- Mg2ZrIn4 (I4/mmm, #139): r2SCAN magnetic moment per atom 0.00 μ_B/atom
- CeTh3O8 (R-3m, #166): r2SCAN+rVV10 magnetic moment per atom 0.00 μ_B/atom
- Ca9Sn3O2 (P-3m1, #164): r2SCAN magnetic moment per atom 0.00 μ_B/atom
- Ge2Se3 (P-31m, #162): vdW-DF-cx magnetic moment per atom 0.00 μ_B/atom
- Li5NbO5 (C2/m, #12): r2SCAN magnetic moment per atom 0.00 μ_B/atom
- Cd4Te2SeS (I-42m, #121): r2SCAN+rVV10 magnetic moment per atom 0.00 μ_B/atom
- CdC4O4 (I4/mcm): r2SCAN magnetic moment per atom 0.00 μ_B/atom
- NiBe2 (Fddd): r2SCAN magnetic moment per atom 0.00 μ_B/atom